First-principles data

Crystal, Space group, Theory, Formation energy [eV/atom], lab value
Mn₉Nb₂Ge₈, Pnma, r²SCAN, -0.2, -
Mn3TeO6, R-3, HSE06, -1.7, -
Co₂BaGe₂, I4/mmm, PBEsol, -0.4, -
Mn₃NaS₆, P3̄m1, r2SCAN+rVV10, -0.9, -
WNbKO₆, Ima2, r2SCAN+rVV10, -2.6, -
LuB₂C, Pbam, r²SCAN, -0.6, -
CuSCN, P63mc, r²SCAN, 0.1, -
La5O2NS4, C2/m, HSE06, -2.7, -
IrMoTi₂, Fm3̄m, r²SCAN, -0.7, -
CoAl2O4, Fd-3m, HSE06, -2.7, "formation enthalpy -1946.8 kJ/mol, or -2.8825 eV/atom (cubic, 298 K)"
LiRbCl₂, Cmcm, r2SCAN+rVV10, -2.2, -
NiV9O15, P-1, r²SCAN, -2.5, -
Mg16Al13, I-43m, r²SCAN, 0.0, -
trigonal GST-427, -, r2SCAN+rVV10, -0.1, "formation enthalpy -134.9 kJ/mol (layered tetradymite-like, 298 K, silver-saturated, extrapolated from 455-505 K, EMF of galvanic cells)"
La2CuFeO6, P21/c, r²SCAN, -2.6, -
Ti₂CAs, P6₃/mmc, r²SCAN, -1.0, -
Th5PSe4, I4/m, r²SCAN, -1.8, -
NbHf₄ScSi₄, P4/m, r²SCAN, -0.8, -
hollandite V₄KO₈, -, r²SCAN, -2.6, -
CoRh2Se4, C2/m, r²SCAN, -0.4, -
Zn₁₁Co₂, I4̄3m, r²SCAN, -0.1, -
Mg2ZnAs2, P3m1, r²SCAN, -0.6, -
Fe₄Cu₃LaO₁₂, Im3̄, r²SCAN, -1.6, -
calcium metaantimonate, Pbcn, HSE06, -1.8, -
Cu₄PdEr, F4̄3m, r²SCAN, -0.4, -
KC₄H₄O₅N₂SF·H₂O, P1̄, HSE06+D3, -0.9, -
HfTaFe4, P-3m1, r²SCAN, -0.2, -
Mo₂V₃B₆, Cmmm, r²SCAN, -0.7, -
gallium(III) oxide, Cc, HSE06, -1.9, "Ga2O3 (C2/m): formation enthalpy -1089 kJ/mol, or -2.257 eV/atom (298.15 K)"
Ni₂Sc₂Si₃, Cmcm, r²SCAN, -0.8, -
zinc-blende BeSe, F-43m, r2SCAN+rVV10, -0.9, -
AlMnMg, Imma, r²SCAN, -0.1, -